Calculated properties

Crystal & Space group & Functional & B$_0$ [GPa] & experimental value \\
\hline
Pd$_4$Si & Cmmm & GGA-PBEsol & 188 & Pd4Si (amorphous): bulk modulus 182 GPa (298 K, metallic glass, derived from measured elastic constants) \\
ordered InP$_{0.25}$Sb$_{0.75}$ & P$\bar{4}$m2 & PET-OMat-S+D3(BJ) (machine-learned potential) & 45 & - \\